First-principles data

We ran transition-state theory on ωB97M-V//r²SCAN+rVV10 on the reaction [C6H4FN]H* + Hf(NMe2)4 → [C6H4FN]Hf(NMe2)3* + HNMe2 (Hf(NMe2)4 = tetrakis(dimethylamido)hafnium) at a full inhibitor layer of FC6H4NH2 (bound by FC6H4NH2 + OH* → C6H5NF* + H2O; 3.3 per nm²) on OH-terminated amorphous HfO₂ (6.7 OH nm⁻²) (1.19 nm² cell, gas at 10 Pa) (remark: not checked against measurements; an unconfirmed saddle; one patch of a glass that a learned potential made; other bonds change too; with estimated vibrations) and found that its log10(k/s⁻¹) from the adsorbed state at 250 °C is -1.0.